Ag2HgGeS4 in I-4, No. 82 by r2SCAN -> calculated electronic band gap 0.8 eV
rubidium monosilicide (RbSi) in P3m1, No. 156 by HSE06+D3(BJ) (remark: doubtful: it includes the strain energy of another functional's geometry) -> formation energy from the elements 0.1 eV atom⁻¹
Na2LaTlI6 in R3, at 2 GPa by PBEsol (remark: doubtful: two programs disagree under PBEsol) -> calculated electronic band gap 2.7 eV
TiTaWAl in F-43m by PET-OMAD-S (machine-learned potential) -> formation energy from the elements -0.2 eV atom⁻¹
Na2PtSe2 in Cmc21, No. 36 by GAM (remark: doubtful: it includes the strain energy of another functional's geometry) -> formation energy from the elements -0.6 eV atom⁻¹
Cu2HgSnS2Se2 in Fmm2 by PBEsol -> cell volume per atom 22 Å³/atom
TiMnAlGa in I4/mmm, No. 139 by LDA (remark: doubtful: it includes the strain energy of another functional's geometry) -> formation energy from the elements -0.3 eV atom⁻¹
ordered Ta0.25Nb0.75VAl in Pmm2, No. 25, (001) biaxial strain, ε = +0.5% by HSE06 -> cell volume per atom 15 Å³/atom
In5GaAs2Sb4 in C2, +4.5% biaxial strain in the (001) plane, other dimensions held by HSE06 -> calculated electronic band gap 0.0 eV
WTaAl10 in P312, No. 149 by EAM (force field) -> cell volume per atom 17 Å³/atom
ZrZnCu4 in F-43m, No. 216, cell parameters taken from ZrAuCu4 by r2SCAN -> N(E) within ~0.2 eV of EF 0.247 states/eV per atom
InAl2N3 in I-4m2, No. 119 by r2SCAN -> cell volume per atom 12 Å³/atom